Computed values

Crystal; Space group; Case; Method; Surface energy [J/m²]
rhombohedral InAl3P2As2; R3m, #160; (11-20) surface, 6.0 Å film; PBEsol; 0.85